## lone molybdenum adatom on suspended monolayer graphene with a single C vacancy whose 3 bordering atoms are all nitrogen substitutionals, at the transition state for passing through
r²SCAN+rVV10 results
remark: the spin state depends on the k-mesh
Hirshfeld moment of Mo: 1.92 μB
net spin moment: 1.01 μB